LDA predicts that AsBa4Br5(100) surface (space group Immm) (film thickness 9.7 Å) has an E_vac − E_VBM of 3.17 eV.
LDA predicts that the (10-11) surface of MgHfO3 (space group R-3) (13.1 Å film) has an E_vac − E_VBM of 6.61 eV.
PBEsol predicts that LuNaO2(11-20) surface (space group R-3m) (film thickness 9.9 Å) has an E_vac − E_VBM of 4.20 eV.
r2SCAN predicts that the (11-20) surface of Cs4KH5 (space group R-3m) (8.6 Å film) has an E_vac − E_VBM of 3.17 eV.
r2SCAN+D3(BJ) gives a two-dimensional (2D) nanosheet of S5SeSn2V (space group Cm) (1 ML) (remark: doubtful) an E_vac − E_VBM of 6.34 eV.
HSE06 predicts that a two-dimensional (2D) nanosheet of Br6Ge2Pb (space group C2/m) (1 ML) has an E_vac − E_VBM of 7.16 eV.
WC predicts that Pb4Se2SnTe3(100) surface (space group I4mm) (film thickness 8.9 Å) has an E_vac − E_VBM of 4.45 eV.
PBEsol predicts that the (110) surface of GaAl4N5 (space group I4/m) (4.6 Å film) has an E_vac − E_VBM of 5.19 eV.